DFT results

[MS2] cubic InAl₃P₄ (space group P4̄3m, No. 215) (remark: doubtful: it includes the strain energy of another functional's geometry): ΔH_mix relative to AlP (F4̄3m) and InP (F4̄3m) = 11.86 meV per atom
[DFT (LDA)] cubic In₃AlP₄ (space group P4̄3m, No. 215) (remark: doubtful: it includes the strain energy of another functional's geometry): ΔH_mix relative to AlP (F4̄3m) and InP (F4̄3m) = 6.641 meV per atom